Computed values

the Br-loss channel forming TaBr$_{4}$⁻ in DEA to gaseous TaBr$_{5}$ was studied in CCSD(T)//ωB97X-D3(BJ) (remark: not checked against measurements; a large triples correction), where its thermochemical threshold energy at 0 K equals 0.67 eV.
Within rev-vdW-DF2, Rh(CH$_{2}$CHCH$_{2}$)$_{2}$(CH$_{2}$CHCH)* → Rh(CH$_{2}$CHCH$_{2}$)$_{2}$* + CH$_{2}$CHCH* on Rh(211) (remark: this method puts whole depositions too far uphill) is found to have a reaction energy (each species adsorbed separately) of -0.47 eV.
Zn at the B position in c-boron nitride (1×10²⁰ cm⁻³ of defects in the -1 charge state, neglecting phonon-carrier scattering) was studied in r2SCAN + T-matrix and Boltzmann transport (remark: this method missed its lab check on dopants that give free carriers; the defect's scattering is probably a little low), where its mean phonon-defect scattering rate (3 THz) equals 0.72 ns⁻¹, its mean phonon-defect scattering rate (4 THz) equals 3.5 ns⁻¹, its mean phonon-defect scattering rate (6 THz) equals 140 ns⁻¹, its mean phonon-defect scattering rate (8 THz) equals 280 ns⁻¹, its mean phonon-defect scattering rate (12 THz) equals 67 ns⁻¹ and its mean phonon-defect scattering rate (16 THz) equals 98 ns⁻¹.
The reaction [C5H7O2]* + Ru(tmm)(CO)3 → [C5H7O2]Ru(tmm)(CO)2* + CO (Ru(tmm)(CO)3 = tricarbonyl(trimethylenemethane)ruthenium) at a full inhibitor layer of acetylacetone (enol) (bound by Hacac → C5H7O2* + H*; 2.6 per nm²), less one molecule per cell, on clean (001) surface of C54-TiSi$_{2}$ (1.57 nm² cell, gas at 10 Pa) was studied in transition-state theory on r2SCAN+rVV10 (remark: not checked against measurements; an upper limit; from a constrained structure, not a true saddle; the slab has a lower form; the top may be a constrained point on the way into the layer; with estimated vibrations), where its log10 of the prefactor of the reaction from the adsorbed state in s⁻¹ (250 °C) equals 13.1 and its log10 of the rate constant of the reaction from the adsorbed state in s⁻¹ (250 °C) equals -4.9.
Within optB88-vdW//r2SCAN+rVV10, the reaction Hf(NO3)4 → HfN4O12* (with its ring open) at a full inhibitor layer of acetic acid (bound by AcOH → C2H3O2* + ½ H2; 7.4 per nm²) on bare W(110) surface (1.48 nm² cell) (remark: not checked against measurements; a higher saddle may lie on the way; an unconfirmed saddle; its electronic state is in doubt; other bonds change too; the inhibitors move aside, over an unknown barrier) is found to have a transition-state energy (relative to the separated reactants) of -0.73 eV.
Within r2SCAN on r2SCAN+rVV10 geometries, an N atom (bonded to N and O) of intact adsorbed N2O on bare monoclinic HfO2(-111) (coverage 0.76 per nm²) (remark: less sure, as electrons probably drifted into a level that the hole pulls down) is found to have a Bader charge of N (with the core hole, counting its charge) of -0.38 e and an adsorbate's gain of Bader electrons with the core hole (which overstates the charge transfer) of 0.49.
the dissociation of adsorbed NH$_{2}$N into adsorbed NHN and H on Mo(111) was studied in optB88-vdW//rev-vdW-DF2 (remark: the same calculation in rev-vdW-DF2 missed its lab check), where its activation barrier from the adsorbed reactant equals 0.83 eV.
The band of the twist of SiH2 bonded to C and Ge (mixed with the rock of CH3 bonded to Si; one mode per cell) at the reacting site after the step SiH3CH3(g) → SiH2CH3* + H* (at neighbouring atoms of two dimers in one row (bare Ge and bare Ge)) on clean 2×1-reconstructed Si(001) surface (2.4 nm² cell) was studied in r2SCAN+rVV10 (remark: the product may have lower forms), where its share of the named motion in the band equals 75 %.
Within CCSD(T)//ωB97X-D3(BJ), the gas-phase ion-pair formation e⁻ + GeF2(OH) → GeF(OH)⁺ + F⁻ + e⁻ (remark: not checked against measurements) is found to have a thermochemical threshold energy at 0 K of 10.25 eV.
Within binary-encounter-Bethe (BEB) theory on Hartree-Fock orbitals with an ωB97M-V threshold, gaseous (CF3)2CHOH (name: hexafluoroisopropanol) (remark: not checked against measurements) is found to have an electron energy at the peak of the ionization cross section of 121 eV.
Within rev-vdW-DF2, the reaction RuO$_{4}$(g) + 8/3 NH$_{3}$(g) → Ru(s) + 4/3 N$_{2}$(g) + 4 H$_{2}$O(g), per Ru atom deposited (remark: this method missed its lab check, putting depositions too far uphill) is found to have an electronic reaction energy of -4.16 eV, a reaction free energy with each gas at 1 bar (200 °C) of -5.47 eV, a reaction free energy with each gas at 1 bar (300 °C) of -5.72 eV and a reaction free energy with each gas at 1 bar (400 °C) of -5.97 eV.
Within HSE06 on r2SCAN geometries, β-Ga2O3 (C2/m) with F on 2.78% of the O sites (1.6×10²¹ cm⁻³) (periodic array of neutral dopants, site beside 3 Ga (1 of them tetrahedral), at the undoped r2SCAN lattice, site symmetry m, no spin-orbit coupling) (remark: not checked against measurements; another form is close in energy, and other methods may prefer it) is found to have a number of free electrons per dopant of 1.
Within r²SCAN, an O atom (bonded to 2 In and 2 Zn at 1.97 to 2.24 Å) in amorphous In-Zn oxide (In:Zn = 1:1) (defect-free, quenched sample 3) (remark: such values missed their lab check; a learned potential made the glass) is found to have a quadrupole coupling C_Q of ¹⁷O of 2.16 MHz and a field-gradient asymmetry η of 0.71.
non-polar orthorhombic (Pbcn) Hf0.5Zr0.5O2 with Mg on 3.12% of the cation sites and compensating vacancies on 1.56% of the O sites (stress-free, one quasi-random Zr16Hf15MgO63 cell) was studied in PBEsol (remark: not checked against measurements), where its shortest edge of the pseudocubic cell equals 4.962 Å, its middle edge of the pseudocubic cell equals 5.190 Å and its longest edge of the pseudocubic cell equals 5.655 Å.
Within r2SCAN ΔSCF on r2SCAN+rVV10 geometries, a Ru atom (bonded to 7 C, and to 2 Al of the surface) of intact adsorbed tricarbonyl(2,3-dimethylbutadiene)ruthenium on bare, unpassivated (110) RuAl (coverage 1.00 per nm²) (remark: its lab check passed, but had no case like this; its calibration, in a metal, may not carry over; at best metastable, as a reacted form is lower; less sure for a transition metal in a compound) is found to have a core-level Ru 3d5/2 binding energy (from the Fermi level, calibrated to one measured line) of 280.27 eV.
Within HSE06 ΔSCF on r2SCAN geometries, the (Si$_{Ge}$–Sn$_{Ge}$) defect complex in Ge (germanium) (at the measured lattice, charge 0, atom: Ge with 3 Ge at 2.44 Å and 1 Sn at 2.58 Å, 2.6 Å from the defect) (remark: such values missed their lab check; one k-point can split like atoms by about 0.3 eV) is found to have a core-level Ge 2p binding-energy shift (relative to the perfect crystal) of -0.11 eV.